Computed values

compound & symmetry & case & functional & remark & result \\
\hline
Ca3 N3 V1 & Cmcm & - & GW (G₀W₀@HSE06) & - & calculated Eg 1.93 eV \\
CrS & P63/mmc & - & r²SCAN & not the ground state & compression modulus 85 GPa \\
Cs2 S1 Sn2 Te2 & C2/m & - & CAM-B3LYP & - & calculated Eg 3.03 eV \\
Mg4 Ni1 O5 & C2/m & two-up, one-down spin sequence & PBEsol+SOC & - & maximum local spin moment 1.520 Bohr magnetons; maximum on-site orbital magnetic moment (absolute value) 0.131 Bohr magnetons; total energy relative to the ferromagnetically initialised calculation 8.090 meV per Ni atom \\
H6 Li3 Re1 & Fm-3m & - & r²SCAN & - & ΔHf -0.12 eV per atom \\
Hg1 Te1 & P3_221 & -1.2% [0001] uniaxial strain & PBEsol & - & median energy of optical excitations 2.194 eV; E_strain 0.478 meV atom⁻¹; uniaxial stress σ (positive in tension) -0.420 GPa \\
gamma-TiCu & P4/nmm & - & SOGGA & - & D(E) averaged from about 0.2 eV below to about 0.2 eV above EF 0.600 states/eV per atom; average band velocity magnitude at EF 3.928 10⁵ m/s \\
C2H4N2NiSe4 & P2_1/c & at the lattice parameters of C2H4N2NiS4 & rVV10 & doubtful & hole eff. mass (directional harmonic avg.) 3.572 m_e \\